First-principles data

compound, case, method, remark, frozen-geometry +1 → +2 transition level above the valence-band top of orthorhombic Hf0.5Zr0.5O2 [eV], ΔQ (+2/+1) [amu^½ Å]
an O vacancy near the interface of orthorhombic Hf0.5Zr0.5O2(100) on amorphous Al2O3, "3.4 Å into the amorphous Al2O3 from interface 1, at a site bonded to 3 Al", HSE, one site in one model; a metastable level; the defect moves or rebonds away from this site; a lower structure may be missing; this method missed its lab check; includes rebonding, 1.96, 9.2